Nb₂O₅ in non-crystalline form, reaction Nb-O + H2S → Nb-SH + H-O of one molecule with one Nb-O bond, Nb–O site (1.83 Å, chosen for a low product energy), reactant complex: attacked Nb bonded to 5 O, leaving O to 2 Nb, angle 109° relative to the bond by r2SCAN+rVV10 (remark: a learned potential made the glass) -> Bader atomic charge Q of the attacked niobium centre 2.72 e, AIM charge on the departing oxygen atom -1.12 e, q_Bader(S of the molecule) -0.01 e, AIM charge on the hydrogen atom being transferred 0.09 e